First-principles data

crystal	symmetry	case	functional	remark	result
Cd6InSb4I3	R3	(21-34) surface	r²SCAN	-	surface energy 0.27 J m-2
Tl2Ca2Pb2Mg3Ge4S16	I-42d	-	r²SCAN	-	lattice thermal conductivity κa at room temperature from r2SCAN BTE calculations 0.51 W/(m·K); BTE-calculated b-direction phonon thermal conductivity κph at room temperature in r2SCAN 0.51 W/(m·K); lattice contribution to the c-axis thermal conductivity at room temperature from Boltzmann transport theory at the r2SCAN level 0.43 W/(m·K); phonon mean free path at 50% cumulative lattice thermal conductivity at room temperature (BTE, r2SCAN) 19.9 nm; r2SCAN-BTE orientationally averaged lattice thermal conductivity at room temperature in the isotopically pure limit 0.49 W/(m·K); four-phonon contribution to the total scattering rate of heat-carrying phonons at room temperature (BTE, r2SCAN) 18.0 %
BaAs₂O₆	P3̄1m, trigonal	-	r²SCAN	-	enthalpy of formation -1.91 eV/atom
V₅O₆	P1̄, triclinic	double counting: following, bands: r2scan, kelvin: 600, wavelength: 633	r2SCAN+DMFT at 600 K with no U on the anions	as a metal, which may be false	PM-state gap in the DMFT optical-response calculation 0.0 eV; 633 nm optical reflectivity within DMFT 19 %; α_DMFT(λ = 633 nm) 17.8 per μm; DMFT optical spectral weight below 0.5 eV relative to band theory 9 %; DMFT solar absorptance of a flat metal surface 77 %; T_vis of a 10 nm metal film from DMFT 71 %
HfPr₃As₂F₇	P3̄, trigonal	-	r²SCAN	4f levels left out	theoretical E_gap 0.40 eV
ScGeTe3	R-3	-	r²SCAN	-	density 5.10 g/cm^3; signed distance to the hull of all other phases (positive above) -33 meV per atom; atomization energy per atom 3.73 eV/atom
Sn₅BaRb₁₂I₁₂	P3m1, trigonal	-	r²SCAN	-	G 7 GPa; Young modulus 17 GPa
K2AuAl3Te6	C2/c	-	r²SCAN	-	K0 25 GPa
Rh₃CrO₆	Pc, monoclinic	-	r²SCAN	-	G 111 GPa; Young modulus 289 GPa
WAl₂O₆	P4₂/mnm, tetragonal	temperature: 300	r²SCAN	-	lattice contribution to the c-axis thermal conductivity at room temperature from Boltzmann transport theory at the r2SCAN level 12.94 W/(m·K)
Rb₂Te₂	P6̄2m, hexagonal	-	r2SCAN+rVV10	-	theoretical Kane energy EP of the lowest direct interband transition 0.05 eV
Hg₃Tl₂S₄	P4̄3m, cubic	-	r²SCAN	-	density 7.11 g/cm^3; signed distance to the hull of all other phases (positive above) 343 meV per atom; atomization energy per atom 1.90 eV/atom; Fermi-level density of states 0.24 per eV per atom